DFT results

interfacial B in the Mo(110)/Si₃N₄(0001) coincidence interface (beta polymorph of Si₃N₄) (minimum-energy site, areal solute density 1/1.05 nm⁻², commensurate 15:2 surface cells, θ = 19.5°, ε(Si₃N₄) = 3.6%, 1.5%) was studied in DFT (r2SCAN) (remark: an idealized interface, with no sites tried inside the Si3N4), where its shortest B-Mo distance from the solute equals 2.07 Å and its Bader charge of the B solute equals -1.07 e.